Calculated properties

NaZr2BiTe2 (R-3m); r2SCAN; lowest ω_opt(Γ) (< 0 if imaginary) 71.25 1/cm
Ti3InO (Pm-3m); LDA; calculated bandgap 0.00 eV
AlB2N2P (I-4m2), -1.5% uniaxial strain along [110]; mBJ; calculated Eg (direct) 2.199 eV
In5Sn (C2); PBEsol; average DOS within approximately ±0.2 eV of the Fermi level 0.474 states/eV per atom; ħω_p (directional average) 8.954 eV; directionally averaged resistivity–mean free path product 8.121 10⁻¹⁶ Ω m²
Ti2Ru3In (P4/mmm); HISS+SOC; cell volume per atom 14.8 Å^3/atom
MgSc2Pd3 (P4/mmm), +1.2% uniaxial strain parallel to [110]; r2SCAN; average transverse strain -0.375 %
kesterite Cu2ZnSnSe4 (I-4), -0.5% biaxial strain in the (100) plane; r2SCAN; lowest ω_opt(Γ) (< 0 if imaginary) 60.35 1/cm
ordered Ge0.9Si0.1 (I-4); HSE03; cell volume per atom 22.7 Å^3/atom
MgGa2SeS2Te (P1); PET-OMat-S (machine-learned potential); speed of sound (shear waves, polycrystal) 2.206 km s⁻¹; Debye temperature derived from elastic moduli 245.5 K
Sr4In6O12Te (I-43m); HSE06; cell volume per atom 23.3 Å^3/atom
RbTlBa2Br6 (R3); r2SCAN-L; cell volume per atom 43.4 Å^3/atom
Ga2Zn (C2/m); PBEsol (remark: doubtful); mean Fermi velocity ⟨vF⟩ 13.31 10⁵ m/s
MgCdZn5Se7 (R3m); PBEsol; formation enthalpy -0.72 eV per atom
Sr2SI2 (R-3m); HSE06+D3; lowest ω_opt(Γ) (< 0 if imaginary) 44.55 1/cm
Ag3SnF7 (Cm), at 8 gigapascals; PBEsol; calculated Eg (direct) 0.519 eV
CsSnSbBr6 (P312); r2SCAN; unit-cell edge length a 7.498 Å; c-axis lattice parameter 8.083 Å; density ρ 3.598 g/cm^3; mean nearest-neighbour distance 2.936 Å
PtNO2F6 (Cmmm), at 1 GPa; r2SCAN+D3(BJ); dilatation ΔV/V -3.989 %
GdIr3Pt2 (P6/mmm); MACE-MPA-0 (machine-learned potential); K0 214 GPa
Ag3CoAl4 (P4/mmm); PBEsol (remark: without LO-TO splitting); highest-frequency Γ mode without LO–TO splitting 357 1/cm
Li (Im-3m), -2.4% uniaxial strain along [001]; WC; calculated bandgap 0.00 eV; vs experiment: unstrained Li (bcc, Im-3m): band gap 0 eV (a metal, no gap)
Mo5CuAl2 (P-4m2); r2SCAN; ab-plane electron-phonon resistivity at 300 K 98.34 uOhm cm; c-axis electron-phonon resistivity at 300 K 111.3 uOhm cm; electron-phonon mass enhancement parameter λ 0.893; mean free path of electrons at 300 K 1.795 nm
CdZnSSe (P3m1), -2.4% biaxial strain in the (0001) plane, other dimensions held; PET-MAD-S 1.6 (machine-learned potential) (remark: without LO-TO splitting); highest-frequency Γ mode without LO–TO splitting 352 1/cm
NaLi3ZrSe4 (P-43m); WC; K0 19 GPa
BaSrPd2Al4 (Amm2); r2SCAN; electron-phonon mass enhancement parameter λ 0.366; mean free path of electrons at 300 K 8.120 nm